amorphous Mo36Si54O10 (a-Mo36Si54O10) (melt-quenched) was studied in PBEsol (remark: its elements have begun to separate, so it may depend on the cell's size; a learned potential made the glass), where its shortest d(O–O) equals 2.24 Å, its shortest O–Mo nearest-neighbor distance equals 2.03 Å, its shortest O–Si nearest-neighbor distance equals 1.59 Å, its shortest d(Mo–Mo) equals 2.40 Å, its shortest Mo–Si nearest-neighbor distance equals 2.33 Å and its shortest d(Si–Si) equals 2.26 Å. ZrCl4 adsorbed on GaAs(100)-(2×2), ending in As-S pairs (coverage 0.78 per nm², intact) was studied in r2SCAN+rVV10, where its Q_Bader(adsorbate), net equals -0.08 e and its E_vac(after adsorption) − E_vac(before adsorption) equals 0.29 eV. a single N atom on suspended graphene containing a 21.8° pentagon-heptagon tilt grain boundary (at the transition state for passing through) was studied in r2SCAN+rVV10 (remark: bonds of the sheet break open), where its distance to the membrane center plane equals 0.12 Å, its N Bader charge equals -1.48 e, its magnetic moment on N within the projector augmented-wave sphere equals 0.13 Bohr magnetons, its minimum interatomic distance d_min between guest nitrogen and the sheet's carbon equals 1.27 Å, its maximum atomic displacement in the sheet equals 1.08 Å and its host-sheet strain energy E_strain equals 4.54 eV. Within HSE06, a Pt_Zn center in MgZn7Se8 in #216 (an ordered alloy, on the 4b site with 4 Se neighbours at a mean 2.47 Å) (remark: a charge may not be stable) is found to have a lower limit of the stable charge states of -2 e.